VASP (tuned hybrid, single points) predicts that a hole in corundum In2O3 at strains of +1% and −1% has a polaron stabilization energy of 0.438 eV, a polaron hopping barrier of 0.240 eV and a photoionization energy of the trapped carrier of 1.70 eV.
HSE with exact exchange tuned to Koopmans' condition for each design predicts that a hole in MgO under strains of +0.5% and +0.5% has a polaron stabilization energy of 0.356 eV, a polaron hopping barrier of 0.0907 eV, a photoionization energy of the trapped carrier of 1.75 eV and a remaining energy (after removal of the hole) of 0.000 eV.